| crystal | symmetry | case | method | distance from Ti to its nearest atom (in the bulk, charge -1) [Å] | Löwdin charge of Ti (in the bulk, charge -1) [e] | Hirshfeld moment of Ti (in the bulk, charge -1) [μB] |
|---|---|---|---|---|---|---|
| germanium (Ge) | No. 227 | Ti on Ge's site at the 30° Shockley partial, Burgers vector 1/6⟨112⟩, line along ⟨110⟩, glide plane (111), core structure: glide set, with its core atoms paired along the line, one defect per 16.1 Å of line | r2SCAN | 2.51 | 0.87 | 0.84 |